{"formula": "reactant complex of the gas-phase reaction Si(CH3)2(N(CH3)2)2 + HOSiH2OSiH2OH → Si(CH3)2(N(CH3)2)(OSiH2OSiH2OH) + HN(CH3)2", "case": "singlet; second reactant: a molecular model of a pair of neighbouring silanols; surface modeled: silica", "xc": "ωB97X-D3(BJ)", "entropy at 298 K and 1 bar relative to the separated reactants [J/(mol K)]": -215.0, "total Hirshfeld charge on the first reactant's atoms [e]": 0.24}
{"formula": "product complex of the gas-phase abstraction Pt(CH3)2(cod) + OH → Pt(CH2)(CH3)(cod) + H2O", "case": "doublet; cod: 1,5-cyclooctadiene", "xc": "ωB97X-D3(BJ)", "entropy at 298 K and 1 bar relative to the separated reactants [J/(mol K)]": -107.7, "total Hirshfeld charge on the first reactant's atoms [e]": 0.17, "net spin population on the first reactant's atoms": 0.98}
{"formula": "reactant-side complex in the gas-phase protolytic ligand exchange TiBr4 + (CH3)3CNH2 → Ti((CH3)3CNH)Br3 + HBr", "case": "spin singlet", "xc": "ωB97X-D3(BJ)", "entropy at 298 K and 1 bar relative to the separated reactants [J/(mol K)]": -163.6, "total Hirshfeld charge on the first reactant's atoms [e]": -0.21}
{"formula": "reactant-side complex in the gas-phase protolytic ligand exchange AlF3 + HN(CH3)2 → Al(N(CH3)2)F2 + HF", "case": "spin singlet", "xc": "ωB97X-D3(BJ)", "entropy at 298 K and 1 bar relative to the separated reactants [J/(mol K)]": -159.9, "total Hirshfeld charge on the first reactant's atoms [e]": -0.39}
{"formula": "the reactant complex of the gas-phase protolysis BCl3 + (CH3)2NNH2 → BCl2NHN(CH3)2 + HCl", "case": "singlet", "xc": "ωB97X-D3(BJ)", "entropy at 298 K and 1 bar relative to the separated reactants [J/(mol K)]": -182.1, "total Hirshfeld charge on the first reactant's atoms [e]": -0.37}
{"formula": "the reactant complex of the gas-phase oxidative addition RhCp + CH4 → RhH(CH3)Cp", "case": "triplet", "xc": "ωB97X-D3(BJ)", "entropy at 298 K and 1 bar relative to the separated reactants [J/(mol K)]": -104.7, "total Hirshfeld charge on the first reactant's atoms [e]": -0.06, "net spin population on the first reactant's atoms": 1.90}
{"formula": "an intermediate of the gas-phase insertion MoO2Br2 + SiH2 → MoO2(SiH2Br)Br", "case": "singlet, with both the old and the new bonds", "xc": "ωB97X-D3(BJ)", "entropy at 298 K and 1 bar relative to the separated reactants [J/(mol K)]": -154.5, "total Hirshfeld charge on the first reactant's atoms [e]": -0.14}
{"formula": "reactant complex of the gas-phase protolysis MoOCl4 + HN(CH3)2 → MoO(N(CH3)2)Cl3 + HCl", "case": "spin singlet", "xc": "ωB97X-D3(BJ)", "entropy at 298 K and 1 bar relative to the separated reactants [J/(mol K)]": -175.9, "total Hirshfeld charge on the first reactant's atoms [e]": -0.12}